DFT results

- HfW in Pm-3m, under biaxial strain of +2.4% in the (110) plane: DFT (r2SCAN) cell volume per atom 18.7 Å3/atom
- TiWS2Se2 in P-6m2: PBE+D3(BJ) cell volume per atom 19.0 Å3/atom